GaRhNb [P-6m2] by r2SCAN meta-GGA -> electron occupation of the 4p subshell per gallium atom 2.3, occupied Ga 4p band center relative to the Fermi level -3.24 eV
PaRb2O4 [I4/mmm] by r2SCAN meta-GGA -> electron occupation of the 4p subshell per rubidium atom 5.9, occupied Rb 4p band center relative to the Fermi level -9.55 eV, electron occupation of the 6d subshell per protactinium atom 1.7, occupied Pa 6d band center relative to the Fermi level -2.79 eV, electron occupation of the 5f subshell per protactinium atom 1.6, occupied Pa 5f band center relative to the Fermi level -1.66 eV
BaMg2InGa [I4mm] by r2SCAN meta-GGA -> electron occupation of the 4s subshell per gallium atom 1.5, occupied Ga 4s band center relative to the Fermi level -5.97 eV, electron occupation of the 4p subshell per gallium atom 3.3, occupied Ga 4p band center relative to the Fermi level -1.48 eV
CoZnSb6 [C2/m] by r2SCAN+rVV10 -> electron occupation of the 3d subshell per cobalt atom 8.0, occupied Co 3d band center relative to the Fermi level -1.88 eV, electron occupation of the 3d subshell per zinc atom 9.9, occupied Zn 3d band center relative to the Fermi level -7.62 eV, electron occupation of the 5s subshell per antimony atom 1.8, occupied Sb 5s band center relative to the Fermi level -9.39 eV
U3PbCs4S12 [Im-3m] by r2SCAN+rVV10 -> electron occupation of the 5p subshell per cesium atom 6.0, band center ε_5p − E_VBM of occupied Cs states -7.34 eV, electron occupation of the 6s subshell per lead atom 1.8, band center ε_6s − E_VBM of occupied Pb states -6.88 eV, electron occupation of the 6p subshell per lead atom 1.6, electron occupation of the 6d subshell per uranium atom 3.0
Zn2Pd2Sr3P4 [P-3m1] by r2SCAN meta-GGA -> electron occupation of the 4d subshell per palladium atom 9.4, occupied Pd 4d band center relative to the Fermi level -3.08 eV, electron occupation of the 3d subshell per zinc atom 10, occupied Zn 3d band center relative to the Fermi level -7.04 eV, electron occupation of the 3p subshell per phosphorus atom 4.5, occupied P 3p band center relative to the Fermi level -2.56 eV
RbNi(CN)2Br [I4/mmm] by r2SCAN meta-GGA -> electron occupation of the 2p subshell per nitrogen atom 3.7, band center ε_2p − E_VBM of occupied N states -4.63 eV, electron occupation of the 4p subshell per bromine atom 5.7, band center ε_4p − E_VBM of occupied Br states -1.83 eV
Ir2MgCa2 [C2/c] by r2SCAN meta-GGA -> electron occupation of the 5d subshell per iridium atom 8.6, occupied Ir 5d band center relative to the Fermi level -2.14 eV
Ir2Mg5Sr [Immm] by r2SCAN meta-GGA -> electron occupation of the 5d subshell per iridium atom 8.9, occupied Ir 5d band center relative to the Fermi level -2.09 eV
CdMoO6P [P21/c] by r2SCAN+U -> electron occupation of the 4d subshell per cadmium atom 9.9, band center ε_4d − E_VBM of occupied Cd states -6.90 eV, electron occupation of the 4d subshell per molybdenum atom 3.5, band center ε_4d − E_VBM of occupied Mo states -4.10 eV, electron occupation of the 3p subshell per phosphorus atom 1.0, band center ε_3p − E_VBM of occupied P states -5.88 eV
Sr2Cu3AgSb4 [P-4m2] by r2SCAN meta-GGA -> electron occupation of the 5p subshell per antimony atom 4.1, occupied Sb 5p band center relative to the Fermi level -3.06 eV
hexagonal La(OH)3 [P63/m] by r2SCAN meta-GGA -> electron occupation of the 1s subshell per hydrogen atom 0.3, band center ε_1s − E_VBM of occupied H states -5.07 eV
zircon-type samarium(III) arsenate by r2SCAN meta-GGA -> electron occupation of the 5d subshell per samarium atom 1.1, band center ε_5d − E_VBM of occupied Sm states -2.62 eV, electron occupation of the 4s subshell per arsenic atom 0.5, band center ε_4s − E_VBM of occupied As states -7.75 eV, electron occupation of the 4p subshell per arsenic atom 1.2, band center ε_4p − E_VBM of occupied As states -4.27 eV
Ga2PtPd9 [P4/mmm] by r2SCAN meta-GGA -> electron occupation of the 4p subshell per gallium atom 2.0, occupied Ga 4p band center relative to the Fermi level -3.92 eV
K3Mg2SbO6 [C2/m] by r2SCAN meta-GGA -> electron occupation of the 2p subshell per oxygen atom 5.3, band center ε_2p − E_VBM of occupied O states -1.40 eV
elpasolite Cs2NaLaBr6 [Fm-3m] by r2SCAN+rVV10 -> electron occupation of the 5p subshell per cesium atom 6.0, band center ε_5p − E_VBM of occupied Cs states -6.65 eV, electron occupation of the 5d subshell per lanthanum atom 1.7, electron occupation of the 4f subshell per lanthanum atom 0.2, band center ε_4f − E_VBM of occupied La states -0.60 eV, electron occupation of the 4p subshell per bromine atom 5.6